Simulation summary

Formula  Space group  Case  Method  Volume [Å³ per atom]
Pb$_{3}$Si$_{3}$N$_{8}$  R$\bar{3}$m  -  PBE  11.9
BaCo$_{2}$Bi$_{2}$O  P4/mmm  (001) biaxial strain, ε = -0.75%  MACE-MPA-0 (machine-learned potential)  24.6
GdRhGa  Pnma  -  PBE+U  19.6
LuYSn$_{6}$  P4/mmm  -  SevenNet-0 (machine-learned potential)  26.1